Simulation summary

PBEsol on r2SCAN geometries run on TaC–monoclinic HfO2–TaC junction with all three layers (001)-oriented, model's 39 C atoms bonded to six Ta in the electrode in a stack (remark: atoms' shifts narrowly missed their lab check; one small model of the interface) finished: mean initial-state C 1s CLS relative to the average BE in the electrode interior = 0.01 eV, lowest C 1s binding energy shift in the initial-state approximation, relative to the average binding energy in the electrode interior = -0.09 eV, highest C 1s binding energy shift without final-state screening, with zero at the mean line in the electrode interior = 0.14 eV
PBEsol on HSE06 geometries run on nitrided SiO2 on the polar faces of 4H-SiC, model's 78 C atoms bonded to four Si in the 4H-SiC in a stack (remark: atoms' shifts narrowly missed their lab check; one small model of the interface) finished: mean initial-state C 1s binding-energy shift (relative to the mean line inside the 4H-SiC) = 0.01 eV, lowest initial-state C 1s binding-energy shift (relative to the mean line inside the 4H-SiC) = -1.41 eV, highest initial-state C 1s binding-energy shift (relative to the mean line inside the 4H-SiC) = 1.09 eV
PBEsol on HSE06 geometries run on SiO2 on diamond(111), model's 160 C atoms bonded to four C in the diamond in a stack (remark: atoms' shifts narrowly missed their lab check; one small model of the interface) finished: mean initial-state C 1s binding-energy shift (relative to the mean line inside the diamond) = -0.07 eV, lowest initial-state C 1s binding-energy shift (relative to the mean line inside the diamond) = -0.47 eV, highest initial-state C 1s binding-energy shift (relative to the mean line inside the diamond) = 0.15 eV